First-principles data

r2SCAN predicts that alpha-Fe2O3 in R-3c (+4.5% biaxial strain in the (0001) plane, other dimensions held) (remark: doubtful: the run may have ended in a false, metastable or unconverged electronic or spin state) has a direction-averaged hole mass mh (harmonic mean) of 1.812 m0 and a maximum site-projected spin moment of 4.040 μB. Measurements on unstrained Fe2O3 (α, corundum, R-3c) find an ordered moment of 5 μB (for Fe, approximate, neutron diffraction).